TiTa in R-3m by SCAN (remark: doubtful: it includes the strain energy of another functional's geometry) -> formation energy 0.15 eV per atom
Cs4P3Br3 in Cm by DFT-PBE (remark: doubtful) -> hole mass (harmonic mean over directions) 6.293 m_e
GeSi4C5 in P3m1 by DFT-PBE -> mean electron effective mass 0.34 electron masses
Li3AsO4 in Pmn21 by DFT-PBEsol -> volume 10.5 Å³ per atom
hexagonal MoZrN$_{2}$ in No. 187, +1% uniaxial strain along [1-100] by DFT-PBE -> theoretical band gap 0.00 eV
cubic Pb$_{3}$Y in No. 221 by DFT-PBEsol -> Poisson's ratio (Hill average) 0.398, longitudinal speed of sound in a polycrystal 2.623 km/s, transverse speed of sound in a polycrystal 1.081 km/s, elastic Debye temperature 120.2 K
Bi$_{3}$SbTe$_{6}$, sheet by r2SCAN+SOC (remark: doubtful: it includes the strain energy of another functional's geometry) -> formation energy -0.14 eV per atom
rhombohedral SnMg$_{2}$GeO$_{6}$ in No. 146 by SCAN -> hole mass (harmonic mean over directions) 2.082 m_e
monoclinic Pd$_{7}$Pt$_{7}$Li$_{2}$ in No. 8 by DFT-PBE -> lattice constant a 9.596 Å, lattice constant b 5.523 Å, lattice constant c 9.588 Å, density 14.70 g/cm³, mean distance to the nearest neighbour 2.753 Å, β of the conventional cell 109.2 °
rhombohedral ordered PbGe$_{0.5}$Sn$_{0.5}$ in No. 160 by DFT-PBE (remark: without LO-TO splitting) -> highest zone-center phonon frequency 182 cm⁻¹
monoclinic Pt$_{2}$RuTe$_{6}$ in No. 12 by PET-OMAD-S (machine-learned potential) -> formation energy -0.29 eV per atom
orthorhombic Bi$_{3}$N$_{5}$ in No. 44 by DFT-r2SCAN -> theoretical band gap 0.00 eV
Cs2CdSeSO6 in R3m by DFT-r2SCAN -> lattice constant a 5.760 Å, lattice constant c 21.03 Å, density 4.825 g/cm³, mean distance to the nearest neighbour 1.968 Å
InGaAl2O6 in R3 by DFT-PBEsol -> volume 9.8 Å³ per atom
hexagonal PdFe in No. 194, +1% biaxial strain in the (0001) plane by DFT-PBE -> density of states within about 0.2 eV of the Fermi level 0.810 states/eV per atom, mean Fermi velocity 3.610 10⁵ m/s, spin polarisation near the Fermi level -64.84 %, largest spin moment on one atom 2.992 μB [lab value: unstrained PdFe (CuAu (L1_0) type, ordered, P4/mmm): ordered moment 2.9 μB (for Fe, extrapolated to 0 K, neutron diffraction and magnetization)]
AgCuSn2 in Pnnm by MACE-MPA-0 (machine-learned potential) -> lowest optical phonon at the zone centre (negative if imaginary) 10.25 cm⁻¹